DFT results

formula & system & theory & remark & result \\
\hline
a free-standing (-111) film of 5 cation layers cut from monoclinic (P21/c) Hf0.5Zr0.5O2 & Hf and Zr in alternate planes, with 1 × (O replaced by 2 Cl) on each face per 44 Å² cell & r²SCAN+rVV10 & not checked against measurements; the k-mesh can miss a band edge & electron affinity χ referenced to the bulk CBM on the side with the higher vacuum level 3.80 eV; electron affinity (EA) based on the bulk conduction band edge, on the side where the vacuum level is lower 3.77 eV \\
free-standing (101) slab of tetragonal (P42/nmc) ZrO$_{2}$ with 5 cation layers & indexed on a 3.6 × 3.6 × 5.2 Å cell, with 2 × (O replaced by NH) on each face per 45 Å² cell & one-shot HSE06 on r²SCAN+rVV10 orbitals and geometries & not checked against measurements; sensitive to the arrangement of H; the k-mesh can miss a band edge & χ (bulk CBM, two-surface average) 1.60 eV \\
m-HfO$_{2}$ (-111) slab in vacuum (P21/c, 2 cation layers) & with 4 H2O taken up on each face per 44 Å² cell & one-shot HSE06 on r²SCAN+rVV10 orbitals and geometries & not checked against measurements; some molecules are loosely bound and turn easily; sensitive to the arrangement of H; the k-mesh can miss a band edge & χ (bulk CBM, two-surface average) 0.34 eV \\